We ran vdW-DF2 on Si2H6 on clean CoSi2(111) with a Si-Co-Si trilayer termination (adsorbed as the whole molecule, 0.91 per square nanometre) (remark: not checked against measurements; at best metastable, as a reacted form is lower in r2SCAN+rVV10) and found that its adsorption energy E_ads (negative = exothermic) is -0.30 eV.
When the gas-phase ion-pair formation e⁻ + SiMe3(iBu) → SiMe2(iBu)⁺ + CH3⁻ + e⁻ is calculated with r²SCAN-D4//ωB97X-D3(BJ) (remark: not checked against measurements), the 0 K thermochemical limit for the reaction is 9.73 eV.
We ran scalar-relativistic ωB97M-V on a free pair of neutral ruthenium and palladium atoms (head-on impact, CM-frame energies, lowest electronic state obtained) (remark: not checked against measurements) and found that its distance of closest approach r_0 at E = 1 eV is 1.911 angstrom, its distance of closest approach r_0 at E = 3 eV is 1.811 angstrom, its distance of closest approach r_0 at E = 10 eV is 1.611 angstrom, its distance of closest approach r_0 at E = 30 eV is 1.395 angstrom, its distance of closest approach r_0 at E = 100 eV is 1.139 angstrom and its distance of closest approach r_0 at E = 300 eV is 0.916 angstrom.
We ran ωB97M-V/SMD//B3LYP-D4 on the first transition state in the aqueous cleavage of the Ti-N bond of Ti(NH2)3-NHTi(NH2)3 (a cluster model of a nitrogen-rich nitride of Ti) by H3PO4 (3 further explicit waters, etchant at 1 mol/L, a path on which the metal first binds the new group; at this point: Ti-O forms) and found that its Wiberg bond order between the central Ti and the leaving N is 0.60, its IAO net charge q(Ti) of the central atom is 1.40 e and its intrinsic atomic orbital (IAO) charge of the departing nitrogen is -0.95 e.